TlInF6 (space group R-3) / RPA@r2SCAN / formation energy -2.25 eV/atom
YRh4Si6 (yttrium rhodium silicide) (space group I-42m, tetragonal) / PET-OMat-S (machine-learned potential) / formation energy -0.69 eV/atom
FeCoSi (iron cobalt silicide) (space group P63/mmc, hexagonal) / PET-OMat-S (machine-learned potential) / formation energy -0.36 eV/atom
ZrSb (space group P213) / PET-OMat-S (machine-learned potential) / formation energy -0.72 eV/atom